Simulation summary

- bond scission of adsorbed BH2F that gives BHF* and H* on molybdenum (321): rev-vdW-DF2 B-H distance in the transition state (breaking bond) 1.69 Å, magnitude of the transition state's imaginary frequency (rigid slab) 402 cm-1, net Bader charge on the adsorbate in the transition state -0.96 e, zero-point correction to the forward barrier -0.10 eV
- bond scission of adsorbed BH2Cl that gives BHCl* and H* on rhodium (211): rev-vdW-DF2 B-H distance in the transition state (breaking bond) 1.83 Å, magnitude of the transition state's imaginary frequency (rigid slab) 319 cm-1, net Bader charge on the adsorbate in the transition state -0.04 e
- bond scission of adsorbed BH3 that gives BH2* and H* on tungsten (110): rev-vdW-DF2 B-H distance in the transition state (breaking bond) 1.72 Å, magnitude of the transition state's imaginary frequency (rigid slab) 533 cm-1, net Bader charge on the adsorbate in the transition state -0.86 e, zero-point correction to the forward barrier -0.09 eV
- bond scission of adsorbed BH2Cl that gives BHCl* and H* on cobalt (0001): rev-vdW-DF2 B-H distance in the transition state (breaking bond) 1.73 Å, magnitude of the transition state's imaginary frequency (rigid slab) 602 cm-1, net Bader charge on the adsorbate in the transition state -0.37 e, zero-point correction to the forward barrier -0.11 eV